DFT results

Crystal	Space group	Case	Theory	Remark	Result
CsHg₂GaSe₄ (001)	I222	9.1 Å thick	DFT-LDA	doubtful: it includes the strain energy of another functional's geometry	E_surf 0.20 J m-2
TiCrMnAl (110)	F4̄3m	4.2 Å thick	GGA-PBEsol	-	density of states within about 0.2 eV of the Fermi energy 1.104 states/eV per atom; spin polarization near the Fermi level -46.12 %; maximum local spin moment 2.494 μ_B
In₂GaAs₂Sb (101̄0)	P3̄m1	3.4 Å thick	v2-sregTM	-	E_vac − E_F 4.38 eV
MnCoSn4	-	(100) film, about 10 Å thick, with In for the outermost Sn	HSE06 hybrid DFT	-	calculated energy gap 0.00 eV
Y₂NiZn	-	thin (110)-oriented layer, ~10 Å thick	HSE12	-	calculated energy gap 0.00 eV
Sc₃AsS₂ (101̄0)	P3̄m1	9.6 Å thick	r²SCAN+SOC	-	density of states within about 0.2 eV of the Fermi energy 0.499 states/eV per atom
Pt₆Ga₈Si	R3̄	neutral Pt vacancy, cell size N_atoms = 30	HSE06 hybrid DFT	-	density of states within about 0.4 eV of the Fermi energy 0.218 states/eV per atom
AgAl	P63/m	(0001) surface, 9.4 Å film	r²SCAN+rVV10	-	E_vac − E_F 4.35 eV
In₄GaTe₃Se₂	R3m	-	r2SCAN meta-GGA	doubtful: it includes the strain energy of another functional's geometry	enthalpy of formation -0.40 eV/atom
TaCrGaC	P3̄m1	Se on the C site (next to 6 Cr), 1 out of 8	SOGGA	-	density of states within about 0.4 eV of the Fermi energy 0.694 states/eV per atom
YAl₂In₃Te₆	C2/m	-	HSE06 hybrid DFT	-	density of states within about 0.4 eV of the Fermi energy 0.160 states/eV per atom
In₆Sn	R3̄	Al on the Sn site, 1 out of 5	GGA-PBEsol	-	energy of substitution 0.36 eV